{"compound": "trigonal AgC2N3", "space_group": "P3_121, trigonal", "system": "uniaxial strain ε = +1% along [1-100]", "method": "DFT-PBEsol", "strain energy Es [meV/atom]": 0.043, "applied uniaxial stress (σ > 0 for tension) [GPa]": 0.095}
{"compound": "Au2AsPO8", "space_group": "C2, monoclinic", "method": "SevenNet-0 (machine-learned potential)", "S-wave velocity of the polycrystalline material [km s⁻¹]": 1.534, "θD from elastic constants [K]": 203.0}
{"compound": "ordered Ta0.5Nb0.5Mo4", "space_group": "Cmmm, orthorhombic", "system": "+2% (001) biaxial strain, out-of-plane dimension fixed", "method": "DFT-r2SCAN", "remark": "doubtful", "average DOS within approximately ±0.2 eV of the Fermi level [states/eV per atom]": 0.457}
{"compound": "TiVS4 (titanium vanadium sulfide)", "space_group": "P2/m, monoclinic", "system": "same cell size and shape as HfVS4", "method": "rVV10", "lowest zone-center optical phonon frequency (negative if imaginary) [cm^-1]": -98.79}
{"compound": "ordered In0.75Ga0.25S", "space_group": "Pm, monoclinic", "method": "DFT-PBEsol", "average volume per atom [Å3/atom]": 22}
{"compound": "intermetallic CaHfIrAl", "space_group": "F-43m, cubic", "method": "vdW-DF-C09", "calculated direct band gap [eV]": 1.568}
{"compound": "intermetallic Mn2CoAl", "space_group": "F-43m, cubic", "system": "sheared by +3% between the [110] and [001] axes", "method": "CHGNet 0.3.0 (machine-learned potential)", "lowest zone-center optical phonon frequency (negative if imaginary) [cm^-1]": 126.1}
{"compound": "ordered In0.375Ga0.625As", "space_group": "P3m1, trigonal", "method": "DFT-PBEsol", "ΔEf [eV/atom]": -0.2}